First-principles data

When CaPtAgAl5 (space group Imm2, no. 44) is calculated with r²SCAN, the asymmetry parameter η of the Ag EFG tensor is 0.15.

We ran r²SCAN on Fe4Pt (space group I4/m, no. 87) and found that its asymmetry parameter η of the Fe EFG tensor is 0.08, its EFG Vzz (Pt) is 13.4 ×10²¹ V/m² and its asymmetry parameter η of the Pt EFG tensor is 0.00.

We ran r²SCAN on LaZnGe (space group I41md) and found that its asymmetry parameter η of the La EFG tensor is 0.16 and its asymmetry parameter η of the Zn EFG tensor is 0.23.

We ran r2SCAN+rVV10 on Y8CS3 (space group R-3m) and found that its asymmetry parameter η of the C EFG tensor is 0.00.

We ran r²SCAN on VPd2Pt5 (space group Pbam) and found that its asymmetry parameter η of the V EFG tensor is 0.23.

When YPd4Au2 (space group I4/mmm, no. 139) is calculated with r²SCAN, the asymmetry parameter η of the Pd EFG tensor is 0.18.

When LaPdAu (space group P-62m, no. 189) is calculated with r²SCAN, the asymmetry parameter η of the La EFG tensor is 0.10, the EFG Vzz (Au) is 14.6 ×10²¹ V/m² and the asymmetry parameter η of the Au EFG tensor is 0.89.

When the 119Sn Mössbauer spectrum of Sn2GeSe3 (space group Immm, no. 71) is calculated with r2SCAN+rVV10, the asymmetry parameter η of the Sn EFG tensor is 0.13.

We ran r²SCAN on Ca2InN2 (space group C2/m) and found that its asymmetry parameter η of the In EFG tensor is 0.57.

We ran r²SCAN on PdPt3Cu2 (space group Fddd, no. 70) and found that its asymmetry parameter η of the Pd EFG tensor is 0.69.

When Mo2Rh2Pt5 (space group C2/m, no. 12) is calculated with r²SCAN, the asymmetry parameter η of the Mo EFG tensor is 0.21.

When Au2GaBi (space group Pmmn) is calculated with r²SCAN, the asymmetry parameter η of the Bi EFG tensor is 0.03.

When Na2Ti2Sb2O (space group I4/mmm, no. 139) is calculated with r²SCAN, the asymmetry parameter η of the O EFG tensor is 0.48.

We ran r²SCAN on CeMgCu2 (space group P63/mmc, no. 194) and found that its asymmetry parameter η of the Mg EFG tensor is 0.04 and its asymmetry parameter η of the Cu EFG tensor is 0.26.

When Ag2Au3Al2 (space group C2/m, no. 12) is calculated with r²SCAN, the asymmetry parameter η of the Ag EFG tensor is 0.15.

We ran r²SCAN on the 193Ir Mössbauer spectrum of MnRuIrGe (space group F-43m) and found that its asymmetry parameter η of the Ir EFG tensor is 0.00.